Relaxed structures from a DFT study of interstitial F at the Ga core of the 30° Shockley partial in GaSb (F-43m)

They can include metastable forms and reference structures, such as a clean host or a free molecule. Learned potentials proposed many of the starting structures, and made any amorphous part.

The defect in the perfect supercell (FGa288Sb288), relaxed in r2SCAN:
577
Lattice="22.5373 -21.2484 0 22.5373 21.2484 0 0 0 17.3492" pbc="T T T"
Sb 22.536 -18.593 -0.001
Ga 25.039 -17.709 0.001
Sb 17.529 -15.051 -0.001
Sb 25.041 -15.053 0.002
Ga 20.033 -14.166 0.001
Ga 27.545 -14.169 -0.001
Sb 12.522 -11.509 -0.001
Sb 20.034 -11.51 0.002
Sb 27.543 -11.515 0.012
Ga 15.025 -10.625 0.001
Ga 22.539 -10.626 0.003
Ga 30.048 -10.627 0.007
Sb 15.026 -7.968 0.001
Sb 22.537 -7.969 0.006
Ga 10.018 -7.082 -0.001
Ga 17.531 -7.084 0.003
Ga 25.043 -7.091 0.009
Ga 32.553 -7.084 0.001
Sb 10.018 -4.425 0
Sb 17.532 -4.427 0.003
Sb 25.047 -4.43 0.002
Sb 32.557 -4.423 0.007
Ga 5.008 -3.54 -0.001
Ga 12.522 -3.541 0.002
Ga 20.037 -3.543 0.003
Ga 27.553 -3.543 0.006
Sb 5.009 -0.884 0
Sb 12.522 -0.884 0.002
Sb 20.035 -0.886 0.002
Sb 27.546 -0.884 0.003
Ga -0.002 -0.001 -0.001
Ga 7.513 0.003 0.002
Ga 15.026 0.001 0.003
Ga 22.54 -0.002 0.002
Ga 30.051 -0.001 0
Sb 7.514 2.658 0.002
Sb 15.025 2.657 0.003
Sb 22.538 2.655 0
Sb 30.05 2.657 -0.001
Ga 10.02 3.543 0.008
Ga 17.529 3.542 0.002
Ga 25.042 3.541 0
Ga 40.066 3.541 -0.001
Sb 17.529 6.199 0
Ga 12.516 7.081 0.008
Ga 20.032 7.083 0
Ga 35.058 7.082 -0.001
Sb 12.528 9.736 -0.001
Sb 20.034 9.74 -0.001
Ga 15.026 10.628 0.005
Ga 22.537 10.625 -0.002
Ga 17.528 14.16 0.004
Ga 20.03 17.704 -0.002
Ga 28.813 -7.096 2.141
Ga 21.284 -17.707 2.168
Sb 21.286 -15.051 2.17
Sb 28.801 -15.048 2.171
Ga 16.276 -14.168 2.168
Ga 23.79 -14.166 2.171
Sb 16.277 -11.511 2.169
Sb 23.787 -11.509 2.175
Sb 31.298 -11.514 2.177
Ga 11.269 -10.625 2.167
Ga 18.782 -10.626 2.171
Ga 26.289 -10.62 2.173
Ga 33.802 -10.623 2.163
Sb 11.27 -7.968 2.167
Sb 18.78 -7.969 2.172
Sb 26.297 -7.963 2.18
Sb 33.808 -7.963 2.173
Ga 13.774 -7.084 2.169
Ga 21.284 -7.085 2.173
Ga 36.313 -7.091 2.167
Sb 6.261 -4.426 2.167
Sb 13.774 -4.427 2.17
Sb 21.288 -4.428 2.171
Sb 28.794 -4.433 2.177
Sb 36.307 -4.431 2.166
Ga 8.765 -3.541 2.169
Ga 16.279 -3.542 2.172
Ga 23.794 -3.546 2.17
Ga 31.295 -3.542 2.17
Ga 38.809 -3.547 2.166
Sb 1.253 -0.884 2.167
Sb 8.766 -0.884 2.17
Sb 16.278 -0.886 2.171
Sb 23.791 -0.887 2.17
Sb 31.3 -0.884 2.171
Sb 38.813 -0.888 2.166
Ga 3.756 0.002 2.169
Ga 11.271 -0.002 2.173
Ga 18.782 -0.001 2.171
Ga 26.294 0 2.17
Ga 33.805 -0.004 2.167
Ga 41.316 -0.002 2.167
Sb 3.758 2.658 2.169
Sb 11.271 2.653 2.174
Sb 18.782 2.656 2.17
Sb 26.293 2.658 2.169
Sb 33.806 2.655 2.166
Sb 41.318 2.655 2.167
Ga 6.262 3.545 2.171
Ga 13.774 3.54 2.175
Ga 21.286 3.54 2.17
Ga 28.797 3.541 2.167
Ga 36.309 3.539 2.167
Sb 13.774 6.195 2.172
Sb 21.286 6.197 2.168
Sb 28.798 6.198 2.166
Sb 36.31 6.196 2.167
Ga 8.773 7.08 2.171
Ga 16.276 7.083 2.17
Ga 23.789 7.084 2.167
Ga 31.301 7.082 2.166
Sb 16.282 9.74 2.17
Sb 23.791 9.74 2.166
Sb 31.302 9.739 2.166
Ga 18.784 10.623 2.171
Ga 26.294 10.625 2.166
Sb 18.787 13.28 2.17
Sb 26.295 13.282 2.166
Ga 21.287 14.165 2.168
Ga 28.798 14.166 2.167
Sb 21.286 16.822 2.166
Ga 23.788 17.707 2.167
Sb 22.538 -18.591 4.337
Ga 25.042 -17.705 4.338
Sb 17.529 -15.053 4.337
Sb 25.044 -15.048 4.34
Ga 20.032 -14.167 4.339
Ga 27.549 -14.162 4.34
Sb 12.52 -11.51 4.336
Sb 20.031 -11.511 4.341
Sb 27.548 -11.505 4.341
Ga 15.024 -10.626 4.337
Ga 22.535 -10.626 4.344
Ga 30.055 -10.62 4.343
Sb 15.024 -7.969 4.338
Sb 22.532 -7.969 4.344
Sb 30.04 -7.962 4.336
Ga 10.017 -7.083 4.337
Ga 17.527 -7.084 4.34
Ga 25.037 -7.088 4.342
Ga 32.548 -7.092 4.339
Sb 10.018 -4.426 4.337
Sb 17.53 -4.428 4.34
Sb 25.043 -4.428 4.34
Sb 32.55 -4.431 4.337
Sb 40.065 -4.429 4.335
Ga 5.008 -3.54 4.337
Ga 12.523 -3.544 4.34
Ga 20.035 -3.543 4.34
Ga 27.547 -3.539 4.34
Ga 35.054 -3.549 4.336
Sb 5.009 -0.884 4.337
Sb 12.523 -0.888 4.34
Sb 20.034 -0.886 4.339
Sb 27.544 -0.882 4.341
Sb 35.056 -0.89 4.335
Sb 42.57 -0.886 4.335
Ga -0.002 0 4.336
Ga 7.513 0.002 4.339
Ga 15.027 -0.002 4.342
Ga 22.539 -0.002 4.338
Ga 30.049 0 4.339
Ga 37.559 -0.005 4.335
Sb 7.514 2.658 4.34
Sb 15.027 2.654 4.342
Sb 22.538 2.656 4.338
Sb 30.049 2.657 4.337
Sb 37.561 2.653 4.335
Ga 10.019 3.54 4.343
Ga 17.53 3.541 4.34
Ga 25.04 3.543 4.337
Ga 32.553 3.539 4.335
Ga 40.064 3.539 4.336
Sb 10.019 6.195 4.342
Sb 17.53 6.197 4.337
Sb 25.041 6.2 4.335
Sb 32.553 6.197 4.335
Ga 12.522 7.084 4.34
Ga 20.033 7.081 4.337
Ga 27.545 7.083 4.335
Ga 35.057 7.081 4.336
Sb 12.52 9.74 4.333
Sb 20.037 9.738 4.338
Sb 27.547 9.74 4.334
Ga 15.024 10.622 4.338
Ga 22.539 10.624 4.337
Ga 30.05 10.624 4.335
Sb 15.029 13.279 4.338
Sb 22.542 13.281 4.336
Sb 30.051 13.281 4.335
Ga 17.53 14.162 4.338
Ga 25.044 14.166 4.336
Sb 25.042 16.823 4.335
Ga 20.03 17.705 4.335
Ga 21.285 -17.707 6.506
Sb 21.287 -15.051 6.507
Sb 28.8 -15.047 6.511
Ga 16.276 -14.168 6.505
Ga 23.791 -14.165 6.509
Sb 16.275 -11.511 6.506
Sb 23.791 -11.508 6.51
Sb 31.304 -11.507 6.51
Ga 11.269 -10.625 6.505
Ga 18.778 -10.626 6.509
Ga 26.298 -10.624 6.512
Sb 11.269 -7.968 6.505
Sb 18.777 -7.969 6.509
Sb 26.293 -7.966 6.51
Sb 33.805 -7.969 6.506
Ga 13.772 -7.085 6.507
Ga 21.28 -7.084 6.511
Ga 28.803 -7.089 6.509
Ga 36.309 -7.088 6.506
Sb 6.262 -4.426 6.504
Sb 13.775 -4.429 6.508
Sb 21.286 -4.427 6.508
Sb 28.795 -4.428 6.508
Sb 36.308 -4.43 6.506
Ga 8.765 -3.541 6.506
Ga 16.279 -3.544 6.51
Ga 23.791 -3.544 6.508
Ga 31.301 -3.548 6.508
Ga 38.811 -3.546 6.505
Sb 1.253 -0.884 6.504
Sb 8.766 -0.885 6.507
Sb 16.279 -0.888 6.509
Sb 23.79 -0.886 6.507
Sb 31.3 -0.889 6.506
Sb 38.813 -0.888 6.504
Ga 3.756 0.002 6.506
Ga 11.271 -0.002 6.509
Ga 18.783 -0.001 6.509
Ga 26.292 0.004 6.507
Ga 33.804 -0.005 6.505
Ga 41.316 -0.002 6.504
Sb 3.758 2.659 6.507
Sb 11.271 2.653 6.51
Sb 18.782 2.655 6.508
Sb 26.292 2.661 6.506
Sb 33.805 2.653 6.503
Sb 41.318 2.655 6.504
Ga 6.262 3.545 6.509
Ga 13.774 3.541 6.51
Ga 21.286 3.54 6.507
Ga 28.797 3.542 6.505
Ga 36.308 3.538 6.504
Sb 13.775 6.198 6.509
Sb 21.286 6.197 6.506
Sb 28.797 6.199 6.504
Sb 36.309 6.195 6.504
Ga 8.768 7.085 6.511
Ga 16.278 7.083 6.507
Ga 23.789 7.083 6.505
Ga 31.301 7.082 6.504
Sb 16.278 9.739 6.506
Sb 23.793 9.74 6.504
Sb 31.302 9.739 6.504
Ga 11.272 10.621 6.507
Ga 18.782 10.623 6.506
Ga 26.295 10.624 6.504
Sb 18.786 13.28 6.505
Sb 26.297 13.281 6.503
Ga 21.288 14.165 6.504
Ga 28.8 14.166 6.504
Sb 21.286 16.822 6.503
Ga 23.789 17.708 6.504
Sb 22.539 -18.591 8.674
Ga 25.043 -17.705 8.677
Sb 17.529 -15.052 8.674
Sb 25.044 -15.048 8.678
Ga 20.033 -14.167 8.676
Ga 27.55 -14.162 8.682
Sb 12.52 -11.51 8.673
Sb 20.031 -11.511 8.676
Sb 27.549 -11.506 8.681
Ga 15.024 -10.626 8.675
Ga 22.535 -10.626 8.679
Ga 30.056 -10.62 8.679
Sb 15.024 -7.969 8.676
Sb 22.534 -7.968 8.676
Sb 30.042 -7.963 8.681
Ga 10.017 -7.083 8.675
Ga 17.527 -7.085 8.679
Ga 25.039 -7.088 8.68
Ga 32.55 -7.093 8.676
Sb 10.018 -4.426 8.675
Sb 17.531 -4.428 8.678
Sb 25.042 -4.428 8.676
Sb 32.551 -4.432 8.678
Sb 40.066 -4.428 8.673
Ga 5.009 -3.54 8.673
Ga 12.523 -3.544 8.676
Ga 20.035 -3.544 8.679
Ga 27.546 -3.539 8.677
Ga 35.054 -3.549 8.678
Sb 5.01 -0.883 8.674
Sb 12.524 -0.888 8.677
Sb 20.034 -0.886 8.677
Sb 27.544 -0.882 8.673
Sb 35.056 -0.889 8.674
Sb 42.571 -0.885 8.672
Ga -0.001 0.001 8.674
Ga 7.513 0.002 8.676
Ga 15.027 -0.002 8.678
Ga 22.539 -0.001 8.677
Ga 30.048 0 8.674
Ga 37.559 -0.004 8.673
Sb 7.514 2.659 8.678
Sb 15.027 2.654 8.677
Sb 22.538 2.656 8.675
Sb 30.049 2.657 8.672
Sb 37.561 2.654 8.672
Ga 10.02 3.54 8.678
Ga 17.53 3.541 8.677
Ga 25.041 3.543 8.675
Ga 32.553 3.54 8.672
Ga 40.064 3.539 8.673
Sb 10.02 6.195 8.678
Sb 17.53 6.198 8.676
Sb 25.041 6.2 8.674
Sb 32.554 6.197 8.672
Ga 12.523 7.084 8.678
Ga 20.033 7.082 8.675
Ga 27.545 7.083 8.673
Ga 35.057 7.082 8.673
Sb 12.521 9.74 8.68
Sb 20.037 9.739 8.673
Sb 27.547 9.74 8.673
Ga 15.025 10.623 8.676
Ga 22.539 10.624 8.673
Ga 30.05 10.624 8.673
Sb 15.03 13.28 8.673
Sb 22.543 13.281 8.672
Sb 30.051 13.281 8.673
Ga 17.532 14.163 8.673
Ga 25.045 14.166 8.672
Sb 25.043 16.823 8.672
Ga 20.032 17.706 8.672
Ga 21.285 -17.707 10.843
Sb 21.286 -15.05 10.844
Ga 16.276 -14.167 10.842
Ga 23.791 -14.165 10.848
Sb 16.277 -11.51 10.844
Sb 23.788 -11.508 10.846
Sb 31.3 -11.514 10.844
Ga 11.269 -10.624 10.843
Ga 18.782 -10.626 10.846
Ga 26.291 -10.62 10.85
Sb 11.27 -7.967 10.843
Sb 18.78 -7.969 10.846
Sb 26.3 -7.962 10.84
Sb 33.811 -7.962 10.842
Ga 13.774 -7.083 10.846
Ga 21.284 -7.085 10.847
Ga 36.316 -7.09 10.845
Sb 6.262 -4.425 10.842
Sb 13.775 -4.427 10.845
Sb 21.288 -4.428 10.847
Sb 28.794 -4.431 10.837
Sb 36.31 -4.43 10.847
Ga 8.765 -3.54 10.844
Ga 16.279 -3.542 10.847
Ga 23.794 -3.545 10.847
Ga 31.295 -3.542 10.846
Ga 38.812 -3.545 10.843
Sb 1.254 -0.884 10.841
Sb 8.766 -0.883 10.844
Sb 16.279 -0.886 10.847
Sb 23.791 -0.886 10.845
Sb 31.301 -0.883 10.842
Sb 38.814 -0.887 10.841
Ga 3.757 0.002 10.843
Ga 11.271 -0.002 10.845
Ga 18.783 -0.001 10.847
Ga 26.294 0 10.844
Ga 33.805 -0.002 10.843
Ga 41.317 -0.001 10.841
Sb 3.758 2.658 10.845
Sb 11.272 2.653 10.845
Sb 18.782 2.656 10.845
Sb 26.293 2.658 10.843
Sb 33.806 2.656 10.841
Sb 41.319 2.656 10.841
Ga 6.262 3.546 10.848
Ga 13.775 3.541 10.845
Ga 21.286 3.541 10.845
Ga 28.798 3.541 10.843
Ga 36.309 3.541 10.841
Sb 13.774 6.197 10.846
Sb 21.286 6.198 10.843
Sb 28.798 6.198 10.841
Sb 36.31 6.198 10.841
Ga 8.773 7.08 10.85
Ga 16.276 7.085 10.845
Ga 23.789 7.084 10.843
Ga 31.302 7.082 10.841
Sb 16.281 9.741 10.844
Sb 23.791 9.741 10.842
Sb 31.303 9.74 10.841
Ga 18.783 10.624 10.841
Ga 26.294 10.625 10.841
Sb 18.788 13.281 10.84
Sb 26.296 13.282 10.841
Ga 21.289 14.166 10.839
Ga 28.799 14.167 10.842
Sb 21.287 16.823 10.84
Ga 23.79 17.708 10.841
Sb 28.801 -15.047 10.851
Ga 33.804 -10.622 10.851
Ga 28.816 -7.094 10.876
Sb 22.537 -18.593 13.011
Ga 25.04 -17.708 13.014
Sb 17.529 -15.051 13.011
Sb 25.042 -15.053 13.016
Ga 20.033 -14.166 13.013
Ga 27.546 -14.168 13.025
Sb 12.522 -11.508 13.011
Sb 20.034 -11.51 13.014
Sb 27.545 -11.514 13.01
Ga 15.026 -10.625 13.013
Ga 22.539 -10.626 13.018
Ga 30.051 -10.625 13.015
Sb 15.027 -7.968 13.013
Sb 22.537 -7.969 13.014
Sb 30.061 -7.974 13.031
Ga 10.018 -7.081 13.012
Ga 17.531 -7.084 13.016
Ga 25.042 -7.09 13.01
Ga 32.555 -7.084 13.014
Sb 10.018 -4.424 13.012
Sb 17.532 -4.427 13.015
Sb 25.047 -4.43 13.014
Sb 32.558 -4.423 13.006
Sb 40.068 -4.428 13.011
Ga 5.008 -3.54 13.011
Ga 12.523 -3.541 13.014
Ga 20.037 -3.543 13.016
Ga 27.552 -3.541 13.009
Ga 35.059 -3.541 13.019
Sb 5.009 -0.884 13.011
Sb 12.522 -0.884 13.015
Sb 20.036 -0.886 13.015
Sb 27.547 -0.884 13.011
Sb 35.061 -0.883 13.011
Sb 42.571 -0.886 13.009
Ga -0.001 -0.001 13.01
Ga 7.513 0.003 13.013
Ga 15.026 0.001 13.015
Ga 22.54 -0.002 13.015
Ga 30.051 -0.001 13.014
Ga 37.563 0.001 13.01
Sb 7.515 2.659 13.015
Sb 15.026 2.657 13.015
Sb 22.539 2.656 13.013
Sb 30.05 2.657 13.011
Sb 37.563 2.657 13.009
Ga 10.02 3.543 13.012
Ga 17.529 3.542 13.014
Ga 25.042 3.542 13.013
Ga 32.554 3.541 13.01
Ga 40.066 3.541 13.01
Sb 10.014 6.194 13.024
Sb 17.529 6.199 13.013
Sb 25.042 6.199 13.011
Sb 32.554 6.199 13.009
Ga 12.516 7.082 13.012
Ga 20.032 7.084 13.012
Ga 27.546 7.083 13.01
Ga 35.058 7.083 13.01
Sb 12.528 9.737 13.016
Sb 20.034 9.74 13.011
Sb 27.547 9.741 13.009
Ga 15.025 10.63 13.01
Ga 22.537 10.625 13.01
Ga 30.05 10.625 13.01
Sb 15.031 13.287 13.019
Sb 22.539 13.282 13.01
Sb 30.052 13.282 13.01
Ga 17.531 14.161 13.008
Ga 25.042 14.166 13.01
Sb 25.042 16.823 13.01
Ga 20.031 17.705 13.009
Ga 21.286 -17.705 15.18
Sb 28.808 -15.056 15.186
Sb 21.286 -15.049 15.181
Ga 16.277 -14.167 15.18
Ga 23.79 -14.163 15.184
Sb 16.278 -11.51 15.181
Sb 23.797 -11.507 15.184
Sb 31.302 -11.483 15.185
Ga 11.27 -10.624 15.18
Ga 18.782 -10.625 15.184
Ga 26.305 -10.622 15.185
F 31.301 -8.859 15.187
Sb 11.27 -7.966 15.18
Sb 18.784 -7.968 15.184
Sb 26.29 -7.962 15.183
Sb 33.79 -7.971 15.182
Ga 13.774 -7.083 15.182
Ga 21.289 -7.085 15.186
Ga 28.799 -7.085 15.182
Ga 36.28 -7.092 15.181
Sb 6.262 -4.424 15.179
Sb 13.775 -4.426 15.182
Sb 21.29 -4.428 15.184
Sb 28.793 -4.424 15.181
Sb 36.32 -4.43 15.181
Ga 31.303 -3.55 15.182
Ga 8.765 -3.539 15.181
Ga 16.279 -3.541 15.184
Ga 23.796 -3.546 15.183
Ga 38.814 -3.538 15.179
Sb 1.251 -0.887 15.179
Sb 8.766 -0.882 15.182
Sb 16.279 -0.885 15.183
Sb 23.793 -0.887 15.182
Sb 31.302 -0.889 15.181
Sb 38.819 -0.881 15.178
Ga 3.753 -0.002 15.181
Ga 11.27 0.003 15.183
Ga 18.783 0 15.184
Ga 26.297 -0.001 15.182
Ga 33.804 -0.003 15.179
Ga 41.32 0.002 15.178
Sb 3.754 2.652 15.182
Sb 11.269 2.659 15.184
Sb 18.782 2.657 15.182
Sb 26.294 2.657 15.18
Sb 33.806 2.656 15.178
Sb 41.32 2.658 15.179
Ga 6.256 3.542 15.184
Ga 13.773 3.546 15.184
Ga 21.286 3.541 15.182
Ga 28.798 3.542 15.18
Ga 36.309 3.54 15.178
Sb 13.771 6.201 15.184
Sb 21.286 6.198 15.18
Sb 28.798 6.199 15.178
Sb 36.31 6.197 15.179
Ga 8.765 7.122 15.185
Ga 16.274 7.085 15.182
Ga 23.789 7.084 15.179
Ga 31.302 7.083 15.178
Sb 16.276 9.742 15.181
Sb 23.791 9.741 15.178
Sb 31.303 9.741 15.178
Ga 11.269 10.627 15.184
Ga 18.779 10.624 15.18
Ga 26.294 10.625 15.178
Sb 18.782 13.281 15.18
Sb 26.295 13.282 15.178
Ga 21.284 14.164 15.179
Ga 28.798 14.167 15.179
Sb 21.284 16.821 15.178
Ga 23.787 17.705 15.179
Sb 30.059 -7.976 17.334
Sb 40.066 -4.429 17.347
Ga 35.059 -3.541 17.343
Sb 35.061 -0.884 17.347
Sb 42.57 -0.887 17.347
Ga 37.563 0 17.346
Sb 37.563 2.657 17.347
Ga 32.554 3.54 17.347
Sb 10.014 6.194 17.345
Sb 25.042 6.199 17.347
Sb 32.554 6.198 17.347
Ga 27.546 7.083 17.347
Sb 27.547 9.741 17.346
Ga 30.05 10.625 17.347
Sb 15.028 13.285 17.342
Sb 22.539 13.282 17.347
Sb 30.051 13.282 17.347
Ga 25.041 14.166 17.347
Sb 25.042 16.823 17.347
